Computed values

At the DFT-LDA level, ordered Sn0.5Ge0.5 [P-3m1] shows a density of states within about 0.2 eV of the Fermi energy of 0.240 states/eV per atom and a Fermi velocity averaged over the Fermi surface of 4.892 10⁵ m/s.
According to PBE+D4, MgO [Fm-3m] (+1.5% shear strain between [110] and [001]) has an energy difference ΔE with respect to the unstrained lattice of 1.013 meV atom⁻¹ and a shearing stress (τ) of 2.253 GPa.